Computed values

Calculations on the technetium–thallium neutral-atom pair in isolation (lowest-lying state found, unrestricted orbitals) with scalar-relativistic r2SCAN yield an expectation value of S² at a separation of 1.5 Å of 2.10, an expectation value of S² at a separation of 1.6 Å of 2.06, an expectation value of S² at a separation of 1.8 Å of 6.14, an expectation value of S² at a separation of 2 Å of 6.16, an expectation value of S² at a separation of 2.2 Å of 6.23 and an expectation value of S² at a separation of 2.4 Å of 6.33.
With scalar-relativistic r2SCAN, we obtain for the niobium–iridium neutral-atom pair in isolation (lowest-lying state found, unrestricted orbitals) an expectation value of S² at a separation of 0.8 Å of 2.15, an expectation value of S² at a separation of 0.9 Å of 2.03, an expectation value of S² at a separation of 1 Å of 2.03, an expectation value of S² at a separation of 1.1 Å of 2.02, an expectation value of S² at a separation of 1.2 Å of 1.02 and an expectation value of S² at a separation of 1.3 Å of 2.00.